First-principles data

Compound	Symmetry	Method	Remark	Result
Zn$_{2}$GeS$_{3}$	P3m1	LDA (VWN)	-	computed band gap 0.86 eV
BaO	P4/nmm	PBE+D3(BJ)	doubtful	mean distance to the nearest neighbour 2.574 Å; lattice constant a 4.656 Å; lattice constant c 3.751 Å; mean distance from the Ba site to its 4 nearest neighbours 2.574 Å